Simulation summary

[HSE06] ThPd₂La₄Te₈ (space group P2₁): computed least direct gap = 1.47 eV
[r²SCAN] VLu₂Si₃ (space group P6₃/mmc): formation energy = -0.6 eV per atom
[r²SCAN] Cu₂HfAs₂ (space group P3̄m1): net magnetic moment = 0.0 μB per atom
[optB86b-vdW] MgCsAs (space group P4/nmm): net magnetic moment = 0.0 μB per atom